Calculated properties

Formula  Symmetry  System  Method  Remark  Result
Ti3VSi2Ge2  Pmmm  -  DFT (PBEsol)  -  electronic density of states near the Fermi level (within about 0.4 eV) 0.661 states/eV per atom
AlCu₂TeSe₂  Cm  N_Te center, substituted fraction x = 1/6  DFT (r2SCAN)  -  electronic density of states near the Fermi level (within about 0.4 eV) 0.571 states/eV per atom
CoGaGe  P4/nmm  -  DFT-LDA  doubtful  enthalpy of formation -0.3 eV atom⁻¹
Pt-Pd-Ag-Ga compound PtPdAgGa  P4mm  -  HSEsol  -  electronic density of states near the Fermi level (within about 0.4 eV) 0.198 states/eV per atom
V-Au compound V₂Au₃  P4/nmm  -  DFT (r2SCAN)  -  maximum atom-resolved spin moment 2.058 Bohr magnetons
Ti₃GaN (titanium gallium nitride)  P4/mbm  -  DFT (PBEsol)  without LO-TO splitting  ω_max(Γ) 661 cm^-1
GaAl4As2Sb3  R3m  -  DFT (PBEsol)  -  elastic stiffness coefficient c13 31.37 GPa; elastic stiffness coefficient c33 116.4 GPa; elastic stiffness coefficient c44 28.94 GPa; ν_H 0.266; theoretical Vickers hardness (H_v, empirical model) 4.947 GPa
Hf₂WTiO₈ (hafnium tungsten titanium oxide)  Pm  N_O center (site 6 of 8), substituted fraction x = 1/16  hybrid DFT (HSE06)  -  electronic density of states near the Fermi level (within about 0.4 eV) 0.046 states/eV per atom; spin polarisation of the electronic states near the Fermi level 99.48 %; net magnetic moment of the simulation cell (spin only) 1 Bohr magnetons; maximum atom-resolved spin moment 0.588 Bohr magnetons